{"formula": "tetragonal indium bismuthide", "sg": "P4/nmm, #129", "xc": "DFT-PBEsol", "remark": "doubtful: it relaxed to a cell whose proportions differ from the given one's by over 8%", "lowest q = 0 optical phonon frequency ν_opt (minus sign if imaginary) [cm-1]": 43.95}